First-principles data

Task: estimate the TASK result for a C dangling bond (backed by three Si) near the interface of nitrided SiO2 on 4H-SiC(11-20) (0.8 Å into the 4H-SiC from interface 2) (remark: one site in one model; shallow levels aren't counted).
Answer: stable charge with the Fermi level at the VBM of 4H-SiC 0.00 e and stable charge with the Fermi level at the CBM of 4H-SiC -1 e